Calculated properties

compound & space group & system & method & remark & result \\
\hline
Li$_{3}$NbO$_{4}$ (trilithium niobate) & I$\bar{4}$2m & - & PET-OMat-S (machine-learned potential) & - & Hill shear modulus 33.72 GPa; Young's modulus E in the Hill approximation 85.05 GPa; C11 86.75 GPa; C12 44.85 GPa; C13 45.70 GPa; C33 87.57 GPa \\
cesium potassium vanadium bromide (Cs$_{2}$KVBr$_{6}$) & Fm$\bar{3}$m & - & MACE-MPA-0 (machine-learned potential) & - & Hill shear modulus 3.33 GPa; Young's modulus E in the Hill approximation 9.19 GPa; C11 28.44 GPa; C12 5.23 GPa; C44 0.92 GPa; isotropic Poisson ratio (VRH) 0.382 \\
Zr-Cu-In compound Zr$_{4}$CuIn$_{3}$ & P4/mmm & on the lattice of Zr4AuIn3 & SevenNet-0 (machine-learned potential) & - & Hill shear modulus 20.60 GPa; Young's modulus E in the Hill approximation 57.46 GPa; C11 103.7 GPa; C12 77.69 GPa; C13 87.19 GPa; C33 115.7 GPa \\
Ge$_{5}$Si$_{8}$C & R3m & - & SevenNet-0 (machine-learned potential) & - & Hill shear modulus 33.03 GPa; Young's modulus E in the Hill approximation 86.55 GPa; C11 109.7 GPa; C12 49.87 GPa; C13 56.91 GPa; C33 145.0 GPa \\
Fe-Pt-Ni compound Fe$_{8}$PtNi & P3m1 & - & PET-OMat-S (machine-learned potential) & - & Hill shear modulus 68.28 GPa; Young's modulus E in the Hill approximation 178.9 GPa; C11 318.5 GPa; C12 151.6 GPa; C13 55.42 GPa; C33 275.4 GPa \\
titanium cobalt nickel silicide (Ti$_{2}$Co$_{3}$NiSi$_{4}$) & C222 & - & SevenNet-l3i5 (machine-learned potential) & - & Hill shear modulus 49.74 GPa; Young's modulus E in the Hill approximation 137.7 GPa; isotropic Poisson ratio (VRH) 0.384; longitudinal sound velocity v$_{l}$ (polycrystalline) 6.764 km/s; transverse wave speed c$_{T}$ in a polycrystalline solid 2.938 km/s; elastic Debye temperature θ$_{D}$ 422.5 K \\
Sc$_{3}$AsS$_{3}$ & P2$_{1}$/m & - & r2SCAN & - & Hill shear modulus 41.90 GPa; Young's modulus E in the Hill approximation 107.2 GPa; isotropic Poisson ratio (VRH) 0.279; longitudinal sound velocity v$_{l}$ (polycrystalline) 6.224 km/s; transverse wave speed c$_{T}$ in a polycrystalline solid 3.444 km/s; elastic Debye temperature θ$_{D}$ 417.1 K \\
Mn-Rh-Al compound MnRh$_{2}$Al$_{4}$ & P4/mmm & - & MACE-MPA-0 (machine-learned potential) & - & Hill shear modulus 76.19 GPa; Young's modulus E in the Hill approximation 194.2 GPa; C11 269.2 GPa; C12 52.93 GPa; C13 109.0 GPa; C33 209.9 GPa \\
Mg$_{2}$Pb$_{5}$S$_{5}$Se$_{2}$ & Cm & - & PET-OMat-S (machine-learned potential) & - & Hill shear modulus 25.97 GPa; Young's modulus E in the Hill approximation 65.68 GPa; isotropic Poisson ratio (VRH) 0.265; longitudinal sound velocity v$_{l}$ (polycrystalline) 3.510 km/s; transverse wave speed c$_{T}$ in a polycrystalline solid 1.986 km/s; elastic Debye temperature θ$_{D}$ 224.1 K \\
Mg5PbSSe5 & R3 & - & PET-MAD-S 1.6 (machine-learned potential) & - & Hill shear modulus 12.76 GPa; Young's modulus E in the Hill approximation 34.81 GPa; C11 62.14 GPa; C12 41.32 GPa; C13 31.80 GPa; C33 54.56 GPa \\
MgCdSe2 & I-42d & - & PBEsol & - & Hill shear modulus 15.01 GPa; Young's modulus E in the Hill approximation 40.92 GPa; C11 60.70 GPa; C12 43.96 GPa; C13 44.20 GPa \\
Cu$_{2}$ZnSiSe$_{2}$Te$_{2}$ & C2 & - & PET-OMAD-S+D3(BJ) (machine-learned potential) & - & Hill shear modulus 26.27 GPa; Young's modulus E in the Hill approximation 70.05 GPa; isotropic Poisson ratio (VRH) 0.333; longitudinal sound velocity v$_{l}$ (polycrystalline) 4.237 km/s; transverse wave speed c$_{T}$ in a polycrystalline solid 2.119 km/s; elastic Debye temperature θ$_{D}$ 250.7 K \\
TaMnAl2 & P4/mmm & on the lattice of VMnAl2 & HSE06 & doubtful & Hill shear modulus 94.32 GPa; Young's modulus E in the Hill approximation 238.2 GPa; C11 408.4 GPa; C12 35.32 GPa; C13 98.61 GPa; C33 244.4 GPa \\
Ti2Mg5 & R-3m & - & MACE-MPA-0 (machine-learned potential) & - & Hill shear modulus 16.99 GPa; Young's modulus E in the Hill approximation 45.99 GPa; C11 90.71 GPa; C12 47.80 GPa; C13 24.80 GPa; C33 95.80 GPa \\
Hf-Mn-Ir-Sn compound HfMnIrSn & F$\bar{4}$3m & - & PBEsol & - & Hill shear modulus 103.6 GPa; Young's modulus E in the Hill approximation 267.5 GPa; C11 342.2 GPa; C12 148.8 GPa; C44 108.5 GPa \\
chromium iron rhodium germanide (CrFeRhGe) & F$\bar{4}$3m & - & MACE-MPA-0 (machine-learned potential) & doubtful: the cell is unstable against strain in DFT & Hill shear modulus 26.36 GPa; Young's modulus E in the Hill approximation 75.18 GPa; C11 172.1 GPa; C12 167.9 GPa; C44 77.98 GPa; isotropic Poisson ratio (VRH) 0.426 \\
W7Ge & I4/mmm & - & PET-OMat-S (machine-learned potential) & - & Hill shear modulus 95.37 GPa; Young's modulus E in the Hill approximation 255.9 GPa; C11 412.1 GPa; C12 178.2 GPa; C13 217.0 GPa; C33 377.1 GPa \\
Ga3Al2P4Sb & Imm2 & - & PET-OMAD-S (machine-learned potential) & - & Hill shear modulus 37.55 GPa; Young's modulus E in the Hill approximation 96.03 GPa; isotropic Poisson ratio (VRH) 0.279; H$_{V}$ (empirical estimate) 5.670 GPa; longitudinal sound velocity v$_{l}$ (polycrystalline) 5.612 km/s; transverse wave speed c$_{T}$ in a polycrystalline solid 3.109 km/s \\
indium sulfide (In$_{3}$S$_{4}$) & C2/m & - & PET-OMat-S (machine-learned potential) & - & Hill shear modulus 26.46 GPa; Young's modulus E in the Hill approximation 65.60 GPa; isotropic Poisson ratio (VRH) 0.240; longitudinal sound velocity v$_{l}$ (polycrystalline) 4.034 km/s; transverse wave speed c$_{T}$ in a polycrystalline solid 2.360 km/s; elastic Debye temperature θ$_{D}$ 271.6 K \\
Hf2FeIn & P4/mmm & - & PET-OMat-S (machine-learned potential) & - & Hill shear modulus 34.64 GPa; Young's modulus E in the Hill approximation 94.30 GPa; C11 167.5 GPa; C12 65.79 GPa; C13 101.0 GPa; C33 148.8 GPa \\
Mg-Sc-Ni compound MgSc$_{2}$Ni & P4/mmm & - & MACE-MPA-0 (machine-learned potential) & - & Hill shear modulus 29.81 GPa; Young's modulus E in the Hill approximation 76.70 GPa; C11 112.1 GPa; C12 33.68 GPa; C13 47.88 GPa; C33 66.49 GPa \\
Cr-Mn-Al compound Cr$_{2}$Mn$_{3}$Al & P4/mmm & - & PET-OMat-S (machine-learned potential) & - & Hill shear modulus 114.3 GPa; Young's modulus E in the Hill approximation 282.4 GPa; C11 336.4 GPa; C12 88.79 GPa; C13 102.1 GPa; C33 337.7 GPa \\
InHOSe & P2$_{1}$/m & - & SevenNet-0 (machine-learned potential) & - & Hill shear modulus 11.65 GPa; Young's modulus E in the Hill approximation 31.57 GPa; isotropic Poisson ratio (VRH) 0.354; longitudinal sound velocity v$_{l}$ (polycrystalline) 3.236 km/s; transverse wave speed c$_{T}$ in a polycrystalline solid 1.537 km/s; elastic Debye temperature θ$_{D}$ 197.4 K \\
Ge$_{9}$Si & I$\bar{4}$ & - & GFN1-xTB (tight binding) & - & Hill shear modulus 34.13 GPa; Young's modulus E in the Hill approximation 87.78 GPa; C11 109.0 GPa; C12 45.63 GPa; C13 50.35 GPa \\